First-principles data

elementary step MoOF$_4$* + * → MoOF$_3$* + F* on Mo(110); rev-vdW-DF2 (remark: it probably has a faster way to split); Mo-F bond length in the transition state (breaking bond): 2.42 Å; magnitude of the TS imaginary frequency with the slab atoms held fixed: 146 cm^-1; total net Bader charge of the adsorbed species in the TS geometry: -2.38 e; ZPE(TS) − ZPE(reactant state): -0.02 eV